formula, symmetry, functional, result
SrAl8, I4/mmm, r2SCAN, reflectance dip wavelength 680 nm; reflectance at the local minimum of the reflection spectrum 78 %
Ga1 Na1 O8 S2, "C2/m, monoclinic", r2SCAN, energy above the convex hull 0.0 meV atom⁻¹; cohesive energy per atom 4.45 eV atom⁻¹; density 3.31 g/cm^3
K3MnO4, I-42m, r²SCAN+U, average volume per atom 18.3 Å³/atom
Cr1 H4 K1, "P-1, triclinic", r2SCAN, shortest Cr–H bond length 1.67 Å; shortest K–H bond length 2.74 Å